Computed values

We ran r2SCAN+U on NaHf2VF11 [C2/m] and found that its modulus of the V atomic spin moment with SO coupling is 2.28 μB.
When CaCuAlSi2 [I-4m2] is calculated with DFT-r2SCAN, the 3d-projected electron count per Cu site in the occupied bands is 9.7, the occupied Cu 3d band center relative to the Fermi level is -4.06 eV, the 3p-projected electron count per Al site in the occupied bands is 2.3, the occupied Al 3p band center relative to the Fermi level is -5.22 eV, the 3p-projected electron count per Si site in the occupied bands is 3.5 and the occupied Si 3p band center relative to the Fermi level is -4.00 eV.
We ran DFT-r2SCAN on ZrZn2Sn [P4/mmm] and found that its plasma frequency ω_p is 5.56 eV, its Fermi-surface rms average of v_F is 9.20 ×10⁵ m/s, its ρ_0λ product is 15.5 ×10⁻¹⁶ Ω m², its lowest plasma frequency ω_p is 5.51 eV, its largest intraband plasma frequency is 5.58 eV and its ρ × λ (best axis) is 15.3 ×10⁻¹⁶ Ω m².
We ran DFT-HSE06 on MgZrSe3 [P2_1/m] and found that its calculated band-gap energy is 1.18 eV.
When K2HfTeSe2 [Cmcm] is calculated with r2SCAN+rVV10, the conduction-band density-of-states effective mass is 1.1 m_e, the effective density of states for electrons at T = 300 K is 2.9e+19 cm⁻³, the energy distance from the lowest conduction band to the next is 0.82 eV, the hole effective mass m_h* is 0.73 m_e, the hole density-of-states effective mass is 1.0 m_e and the effective density of states for holes at T = 300 K is 2.5e+19 cm⁻³.
We ran r2SCAN+rVV10 on Rb2SnTe5 [I4/mcm] and found that its elastic stiffness constant C11 is 30.4 GPa, its elastic stiffness constant C12 is 13.1 GPa, its elastic stiffness constant C13 is 10.9 GPa, its elastic stiffness constant C33 is 54.7 GPa, its elastic stiffness constant C44 is 11.7 GPa and its elastic stiffness constant C66 is 11.5 GPa.
When CaCrP2O7 [P-1] is calculated with r2SCAN+U, the m_h* at 21° from [1−11] is 31 m_e.
When Ba3Ag4Al4 [Cmcm] is calculated with DFT-r2SCAN, the V/N is 26.4 A^3/atom.